At the r2SCAN+rVV10 level, a C atom (bonded to 2 H, N and C; one of 4 alike) of intact adsorbed SiH2(NEt2)2 on hydroxylated monoclinic HfO2(-111), with 2.3 terminal OH and 2.3 bridging OH per nm² (coverage 0.57 per nm²) shows a carbon–hydrogen bond length of 1.09 Å, a carbon–nitrogen bond length of 1.49 Å, a carbon–carbon bond length of 1.53 Å and a height above the topmost non-hydrogen atom of the adsorbate-free surface of 1.7 Å.